Calculated properties

* MgZr3As in No. 221: DFT-LDA Poisson's ratio (Hill average) 0.311, longitudinal speed of sound in a polycrystal 5.459 km/s, transverse speed of sound in a polycrystal 2.860 km/s, elastic Debye temperature 329.1 K
* HgHfF6 in Fm-3m: DFT (PBEsol) Poisson's ratio (Hill average) 0.405